First-principles data

Calculations on CaPtGa$_{2}$O$_{5}$ [Cmcm, orthorhombic] with r2SCAN meta-GGA yield a magnetic moment per atom of 0.00 μ_B/atom.

With PBEsol with spin-orbit coupling, self-consistent, we obtain for HfCo$_{3}$ [R-3m, rhombohedral] a self-consistent PBEsol magnetocrystalline anisotropy constant K of 0.25 MJ/m³ and a self-consistent PBEsol magnetocrystalline anisotropy energy per magnetic atom of 0.027 meV.

Calculations on Co2FeSbO6 [Pna21] with r2SCAN+U yield a shear modulus μ of 57 GPa and a tensile modulus of 153 GPa.

With HSE06 hybrid DFT, we obtain for LiMgZnCoMn$_{2}$O$_{8}$ [P4$_{3}$, tetragonal] (element: Li) a mean Li–host binding energy of 4.86 eV, an average potential vs. Li metal for complete Li removal of 4.86 V, a volume expansion on Li insertion, relative to the empty host of -0.2 %, a calculated band gap after complete Li removal of 2.63 eV and a max. strain at 100% Li removal of 0.1 %.

With r2SCAN meta-GGA, we obtain for Ta3Te [C2/m] (no spin) a density ρ of 12.41 g/cm^3, a crystal binding energy relative to isolated atoms of 6.68 eV atom⁻¹ and a DOS(E$_{F}$) of 0.859 per eV per atom.

With r2SCANh, we obtain for Mg3Sb2 [P42/nmc] a magnetic moment per atom of 0.00 μ_B/atom.

Calculations on Cs9SrW5TcO24 [P1] with HSE06 hybrid DFT yield a calculated bandgap energy of 4.09 eV.

With r2SCAN meta-GGA, we obtain for Ta4N [P2/m] a V/N of 15.4 Å³ per atom.

Calculations on MgScHfTiO$_{6}$ [R3, rhombohedral] with r2SCAN meta-GGA yield a density ρ of 5.78 g/cm^3, a decomposition energy (negative if stable) of 75 meV atom⁻¹ and a crystal binding energy relative to isolated atoms of 6.80 eV atom⁻¹.

With r2SCAN meta-GGA, we obtain for the (11-20) surface plane of AgInS$_{2}$ [P3m1, trigonal] a surface energy of 0.38 J m⁻².

With r2SCAN+U, we obtain for FeRhO$_{3}$ [P6$_{3}$/mmc, hexagonal] a V/N of 10.7 Å³ per atom.

Calculations on Nb$_{3}$As$_{4}$ [I-43d, cubic] with r2SCAN+rVV10 yield a V/N of 17.3 Å³ per atom.